DFT results

r²SCAN run on MoPO4·H2O in #15 finished: ΔEf = -1.78 eV per atom
r2SCAN+U+rVV10 run on NiSnO3 in Pmn21 finished: D_calc = 6.85 g/cc
r2SCAN+rVV10 run on Co2Sc2Se5 (cobalt scandium selenide) in #12 finished: computed minimum direct band gap = 0.89 eV
GGA-PBEsol run on Ti5Fe2GaC5 (titanium iron gallium carbide) in #123 finished: computed electronic band gap = 0.00 eV
r²SCAN run on CrAs in P63/mmc, (11-24) surface finished: surface formation energy = 1.30 J/m2
r²SCAN run on Mn3Ti5N5 (manganese titanium nitride) in #123 finished: D_calc = 5.78 g/cc, E_hull (compound itself excluded from the hull) = 40 meV atom⁻¹, cohesive energy = 5.84 eV per atom, density of states at the Fermi energy = 0.45 per eV per atom
GGA-PBEsol run on Heusler Co2TiAl in Fm-3m finished: bulk modulus = 199 GPa
r2SCAN+rVV10 run on NiVTeS3 in #143 (remark: the magnetic order is undecided) finished: total magnetic moment per atom = 0.19 Bohr magnetons per atom
r²SCAN run on Ti7Mn8Sn5 intermetallic in #119 finished: computed electronic band gap = 0.00 eV
r²SCAN run on Ti4NbAl intermetallic in #51 finished: total magnetic moment per atom = 0.00 Bohr magnetons per atom
r2SCAN+rVV10 run on CoScVS4 (cobalt scandium vanadium sulfide) in #143 (remark: the magnetic order is undecided) finished: maximum on-site magnetic moment = 2.15 μ_B, volume magnetization μ0M = 0.18 T, min(E_non-FM) − EFM = -89 meV per magnetic atom
r²SCAN run on ZrCrAs (zirconium chromium arsenide) in #62 finished: total magnetic moment per atom = 0.00 Bohr magnetons per atom
r²SCAN run on TiCrSi2 (titanium chromium silicide) in #71 finished: D_calc = 4.80 g/cc, E_hull (compound itself excluded from the hull) = 53 meV atom⁻¹, cohesive energy = 4.87 eV per atom, density of states at the Fermi energy = 0.50 per eV per atom
r²SCAN run on Ca3ScAlSb4 in Cmc21 finished: mean atomic volume = 28.8 Å³/atom
r2SCAN+U run on CuHgO2 in I41/a finished: maximum on-site magnetic moment = 0.65 μ_B, volume magnetization μ0M = 0.00 T, min(E_non-FM) − EFM = -18 meV per magnetic atom
r2SCAN+rVV10 run on CuGaGeP3 in C2 finished: ΔEf = -0.24 eV per atom